Simulation summary

| Crystal | Space group | System | Functional | Result | expt. |
|---|---|---|---|---|---|
| La2Be2O5 | C2/c | - | HSE06 hybrid DFT | calculated lowest direct bandgap 5.78 eV; density 6.11 g/cm^3 | density = 6.061 g/cm³ (monoclinic, single crystal) |
| Bi4O5Te | No. 12 | - | HSE06 hybrid DFT | calculated lowest direct bandgap 2.26 eV | - |
| Na2ICl3 | No. 194 | - | HSE06 hybrid DFT | calculated lowest direct bandgap 2.38 eV | - |
| MoWCl6 | No. 146 | - | r²SCAN+U+rVV10 | calculated lowest direct bandgap 3.71 eV | - |
| cadmium hafnate | No. 140 | - | r²SCANh | calculated lowest direct bandgap 2.49 eV; density 8.88 g/cm^3; E_hull (compound itself excluded from the hull) 130 meV/atom | - |
| ZnCdTe2 | No. 160 | - | HSE06 hybrid DFT | calculated lowest direct bandgap 1.61 eV | - |
| KCuSe | P4/nmm | - | HSE06 hybrid DFT | calculated lowest direct bandgap 1.43 eV; density 4.31 g/cm^3; E_hull (compound itself excluded from the hull) 70 meV/atom | - |
| KLaSe2 | P4/mmm | no spin | r2SCAN meta-GGA | calculated lowest direct bandgap 0.78 eV | - |
| ThGeS3 | No. 62 | - | HSE06 hybrid DFT | calculated lowest direct bandgap 2.35 eV | - |
| Al2CdSeS3 | No. 166 | - | HSE06 hybrid DFT | calculated lowest direct bandgap 2.89 eV | - |
| Bi2Ag3NaO6 | No. 5 | - | HSE06 hybrid DFT | calculated lowest direct bandgap 2.38 eV; density 7.11 g/cm^3 | - |
| lithium calcium germanate | No. 121 | - | HSE06 hybrid DFT | calculated lowest direct bandgap 6.22 eV; density 3.63 g/cm^3; E_hull (compound itself excluded from the hull) -5 meV/atom | - |
| CsCl-type CsF | Pm-3m | - | r2SCAN meta-GGA | calculated lowest direct bandgap 6.75 eV | - |
| LuZnPSe | P63mc | - | HSE06 hybrid DFT | calculated lowest direct bandgap 2.85 eV | - |
| AlSrNaH6 | No. 216 | - | r²SCANh | calculated lowest direct bandgap 3.79 eV; density 2.37 g/cm^3; E_hull (compound itself excluded from the hull) 10 meV/atom | - |
| NbLi2KO4 | No. 40 | - | r2SCAN meta-GGA | calculated lowest direct bandgap 5.12 eV | - |
| PaTlF6 | No. 148 | - | HSE06 hybrid DFT | calculated lowest direct bandgap 4.69 eV | - |
| BaMg5Sb4 | P3m1 | - | HSEsol | calculated lowest direct bandgap 0.76 eV; bandgap calculated with spin–orbit coupling (SOC) 0.14 eV; density 4.04 g/cm^3; E_hull (compound itself excluded from the hull) 71 meV/atom | - |
| caesium hexafluorozirconate | No. 225 | - | HSE06 hybrid DFT | calculated lowest direct bandgap 9.40 eV | - |
| Ba2TeCl3 | I4/mmm | - | HSE06 hybrid DFT | calculated lowest direct bandgap 2.43 eV | - |
| LiNO2 | No. 44 | - | HSE06 hybrid DFT | calculated lowest direct bandgap 4.36 eV; density 2.12 g/cm^3; E_hull (compound itself excluded from the hull) 133 meV/atom | - |
| LiAsF4 | C2 | - | HSE06 hybrid DFT | calculated lowest direct bandgap 6.78 eV | - |
| SbAsTe3 | No. 160 | - | HSE06 hybrid DFT | calculated lowest direct bandgap 0.51 eV | - |
| Lu2BaS4 | No. 62 | - | HSE06 hybrid DFT | calculated lowest direct bandgap 2.60 eV; density 5.90 g/cm^3; E_hull (compound itself excluded from the hull) -71 meV/atom | density = 5.99 g/cm³ (CaFe2O4 type, X-ray density) |